Calculated properties

1. ZB GaAs, complex formed by a Ga monovacancy and Be incorporated on the Ga sublattice, total magnetic moment 2 μB for q = -2 and 1 μB for q = -3: DFT-HSE06 (remark: the pair isn't bound at some charges; such barriers missed their lab check, and real ones can be far lower) Marcus capture barrier (electron capture at charge -2) 0.37 eV, Marcus capture barrier (hole capture at charge -3) 0.36 eV
2. the reaction 2 Ni(EtCp)2(g) + 3 Al(CH3)3(g) + 5/2 H2(g) → Ni2Al3(s) + 4 cyclo[C(CHCH3)CHCHCHCH](g) + 9 CH4(g): optB88-vdW//rev-vdW-DF2 (remark: this method missed its lab check, putting depositions too far uphill) electronic reaction energy -5.95 eV, reaction free energy with each gas at 1 bar (200 °C) -8.50 eV, reaction free energy with each gas at 1 bar (300 °C) -9.07 eV, reaction free energy with each gas at 1 bar (400 °C) -9.61 eV
3. amorphous Ga-Zn oxide (Ga:Zn = 1:2), O atom (neighbours Ga at 1.81 Å (which has 4 O), Zn at 1.91 Å (3 O), Zn at 1.93 Å (4 O); 3.91 Å from the defect) at an O vacancy holding one H (charge 0; as H on metal; the missing O was bonded to 1 Ga and 3 Zn; nearest metals Ga at 2.0 Å, Zn at 2.0 Å, Zn at 2.3 Å, Zn at 2.4 Å and Ga at 3.6 Å): LAK on r2SCAN geometries (remark: a learned potential made the glass; this form is never the stable one in HSE06) net s spin on the atom (in its PAW sphere) 0.004 electrons, net p spin on the atom (in its PAW sphere) 0.038 electrons
4. alpha-SnO (P4/nmm), Na on Sn's site next to a vacancy of O, charge +1: DFT-r2SCAN Bader charge of Sn (mean over 2 atoms 3.9 Å from the defect's centre) 1.31 e, Bader charge of O (mean over 2 atoms 4.1 Å from the defect's centre) -1.31 e, Bader charge of Sn (mean over 3 atoms 4.7 Å from the defect's centre) 1.31 e, Bader charge of O (one atom 4.9 Å from the defect's centre) -1.32 e, Bader charge of Sn (one atom 5.4 Å from the defect's centre) 1.32 e, Bader charge of Sn (one atom 5.5 Å from the defect's centre) 1.31 e